DFT results

At the HSE06+BSE level, YNbO4 (yttrium niobate) (Cmmm) shows a binding energy E_b of the lowest-energy direct exciton of 0.868 eV and a refractive index at λ = 589 nm from the Bethe–Salpeter equation of 2.250. According to HSE06+BSE, AlAsO4 (aluminium arsenate) (I-4) has a binding energy E_b of the lowest-energy direct exciton of 1.907 eV, an energy of the first bright exciton of 5.496 eV and a refractive index at λ = 589 nm from the Bethe–Salpeter equation of 1.593. Experiment gives AlAsO4 (trigonal, P3121) a refractive index of 1.596 (at 589.6 nm). According to HSE06+BSE, wolframite indium tantalate (-0.5% axial strain in the [010] direction) has a binding energy E_b of the lowest-energy direct exciton of 0.527 eV and a refractive index at λ = 589 nm from the Bethe–Salpeter equation of 2.232. According to HSE06+BSE, cubic double perovskite TaScBa2O6 has a binding energy E_b of the lowest-energy direct exciton of 0.437 eV and a refractive index at λ = 589 nm from the Bethe–Salpeter equation of 2.247. According to HSE06+BSE, ZnAgAsO4 (I-4) (biaxially strained by +1.5% in the (001) plane) has a binding energy E_b of the lowest-energy direct exciton of 0.619 eV, an energy of the first bright exciton of 2.779 eV and a refractive index at λ = 589 nm from the Bethe–Salpeter equation of 1.947. According to HSE06+BSE, pyrochlore-type scandium disilicate has a binding energy E_b of the lowest-energy direct exciton of 0.793 eV, an energy of the first bright exciton of 5.048 eV and a refractive index at λ = 589 nm from the Bethe–Salpeter equation of 2.070. Measurements on Sc2Si2O7 (thortveitite, C2/m) find a refractive index of 1.809 (single crystal, at 589 nm, greatest principal value). According to HSE06+BSE, HfSnO4 (I-4m2) (+1.6% biaxial strain in the (110) plane, other dimensions held) has a binding energy E_b of the lowest-energy direct exciton of 0.416 eV, an energy of the first bright exciton of 4.394 eV and a refractive index at λ = 589 nm from the Bethe–Salpeter equation of 2.065. According to G0W0+BSE, CuNa5O2Te (P4/mmm) has a binding energy E_b of the lowest-energy direct exciton of 1.589 eV.